DFT results

| Crystal | Symmetry | System | Functional | Remark | Result |
|---|---|---|---|---|---|
| wurtzite AlN | P63mc | Ta on Al's site | r2SCAN with HSE06 band edges | - | most positive thermodynamically stable charge state 2 e; minimum stable charge state -1 e |
| SiO2 (amorphous, surface OH: 4.1 nm⁻²) | - | band of the bend of OH bonded to Si (mixed with the motion of the slab's own bonds; antisymmetric Si-O stretch of OH bonded to Si; the 2nd highest in wavenumber of 4 such; 2 modes per cell), computational cell 1.5 nm² in area | HSE06-D3(BJ) | such values missed their lab check in r2SCAN+rVV10; one small patch, and a learned potential made the glass | mean harmonic wavenumber weighted by IR intensity 1055 cm^-1 |
| a-Ga2O3 containing one V_O | - | 180-atom cell, configuration 4 | DD-PBE0 + transition-state theory with r2SCAN prefactors | a learned potential made the glass; not checked against measurements; corrected for the glass's own relaxation; a lower path may be missing | lg(D / cm² s⁻¹) at 100 °C for q = +2 -23.7; lg(D / cm² s⁻¹) at 200 °C for q = +2 -18.8; lg(D / cm² s⁻¹) at 300 °C for q = +2 -15.6; lg(D / cm² s⁻¹) at 400 °C for q = +2 -13.3 |
| perovskite SrTiO3 supercell of 4 formula units with 1 Ti replaced by Al and 1 H added interstitially | - | lowest-energy configuration found, zero stress, space group P1, pseudocubic axes a ≤ b ≤ c, single-domain response at 0 K and constant strain | r2SCAN+rVV10 with PBEsol's Born charges and ε∞ | this method missed its lab check; a very soft mode makes the permittivity uncertain along one axis; the cell is polar, so this may be a frozen ferroelectric's response; omits the quantum motion that keeps real SrTiO3 non-polar | minimum eigenvalue of the total (electronic + ionic) dielectric tensor 47.3; intermediate principal static dielectric constant 66.0; largest principal static dielectric constant 381 |
| cubic nickel monoaluminide | Pm-3m, no. 221 | Ni excess of 0.2 at.% | r2SCAN + dilute-defect thermodynamics | this method missed its lab check on diffusion in compounds; a lower path may exist | effective Ea of diffusion by the divacancy mechanism at 300 °C, sum of formation and migration energies 3.44 eV; Ea = E_f + Em for diffusion by the Al interstitial mechanism at 300 °C, effective value 6.37 eV |
| inward hopping of O atoms at the Al3Sc(111) surface with Al/Sc termination | - | 1.1 × 10¹⁴ O atoms/cm², from the preferred adsorption site to the preferred site up to 2.15 Å below the surface | r2SCAN+rVV10 + harmonic transition-state theory on rescaled rev-vdW-DF2 geometries and vibrations | not checked against measurements | log₁₀[k(200 °C)/s⁻¹] -4.7; log₁₀[k(300 °C)/s⁻¹] -1.6; log₁₀[k(400 °C)/s⁻¹] 0.6 |
| rutile-phase TiO2 containing 2 Al in place of Ti and 1 vacant O site per 16 formula units | - | lowest arrangement found, (100) film at -1% biaxial strain, space group Cm, the ideal rutile cell's axes, single domain at 0 K and fixed strain | DFT-PBEsol | the same calculation in r2SCAN+rVV10 missed its lab check; the rutile cell can't hold a distortion that may lower it; the cell is polar, so this may be a frozen ferroelectric's response; undoped rutile TiO2 comes out much too soft | directionally averaged static relative permittivity εr 650; out-of-plane static dielectric constant 132; εs along a 133; static dielectric tensor component εbb 114; εc(0) 1700 |
| tetragonal titanium monoaluminide | P4/mmm, no. 123 | nitrogen trapped by the aluminum vacancy, N coordinated by 1 Al and 4 Ti, vacancy formation energy included, N referenced to N2 gas and removed Al to elemental Al | RPBE on rescaled r2SCAN geometries | not checked against measurements; run without spin, though r2SCAN would give the crystal moments | energy of solution ΔE_sol (ZPE not included) 0.30 eV; ZPE-corrected solution energy (ZPE from r2SCAN) 0.32 eV |